Computed values

SnRuSc2 (space group P4/mmm) | DFT (r2SCAN) | Im ε_inter at ħω = 3 eV 19 | Im ε_inter at ħω = 5 eV 9.4